Simulation summary

| Compound | Case | Method | Remark | Result |
|---|---|---|---|---|
| (0001) surface of α-quartz SiO₂ with 9.7 geminal silanols per nm², after 6.3 OH/nm² have been substituted by F | one impact of a neutral 25 eV Ar atom, incident along the normal, aimed at a point 0.1 Å from the highest Si atom, on a line that passes 1.10 Å from F 0.1 Å above the top and 1.50 Å from O 0.4 Å below the top, slab at 0 K, depths below the host's highest atom, negative above it | r2SCAN molecular dynamics | the total energy wasn't well conserved; one trajectory, not a mean | gain in potential energy (at 81.1 fs) 14.42 eV; gain in potential energy (at 108.1 fs) 13.24 eV; gain in potential energy (at 135 fs) 11.34 eV; gain in potential energy (at 160.3 fs) 11.04 eV; gain in potential energy (at 186.3 fs) 10.81 eV; gain in potential energy (at 226.7 fs) 9.31 eV |
| chlorine-terminated silicon (100)-(2×1) with singly capped dimer atoms and 0.8 × 10¹⁴ cm⁻² of fluorine in place of chlorine | recoil ejection of SiF from the surface, kick along the outward normal to the group SiF as a whole, which has 3 Si-Si bonds to the surface and whose Si lies 1.95 Å below the highest atom, 1.18 nm² cell at 0 K, one trajectory after a recoil of 8.288 eV | r2SCAN molecular dynamics | - | gain in potential energy (at 105.31 fs) 6.40 eV; gain in potential energy (at 128.18 fs) 6.52 eV |
| amorphous Al₂O₃ with fluorine, reconstructed | one impact of a neutral 25 eV Ar atom, incident along the normal, aimed at a point 0.1 Å from the highest Al atom, on a line that passes 0.84 Å from F 1.3 Å above the top and 0.10 Å from Al at the top, slab at 0 K, depths below the host's highest atom, negative above it | r2SCAN molecular dynamics | one trajectory, not a mean; a learned potential made the glass | gain in potential energy (at 1.2 fs) -0.02 eV; gain in potential energy (at 7.1 fs) 0.12 eV; gain in potential energy (at 13 fs) 1.56 eV; gain in potential energy (at 20.4 fs) 6.69 eV; gain in potential energy (at 29.5 fs) 2.93 eV; gain in potential energy (at 41.2 fs) 8.17 eV |
| bare (100)-oriented MgO surface | one impact of a neutral 25 eV Ar atom, incident along the normal, aimed at a point 0.1 Å from the highest atom, which is O, on a line that passes 0.09 Å from O at the top and 0.10 Å from Mg 2.1 Å below the top, slab at 0 K, depths below the host's highest atom, negative above it | r2SCAN molecular dynamics | the total energy wasn't well conserved; one trajectory, not a mean | gain in potential energy (at 1.2 fs) -0.03 eV; gain in potential energy (at 7.1 fs) 0.09 eV; gain in potential energy (at 13.1 fs) 1.23 eV; gain in potential energy (at 19.4 fs) 6.72 eV; gain in potential energy (at 22.4 fs) 9.18 eV; gain in potential energy (at 30 fs) 15.57 eV |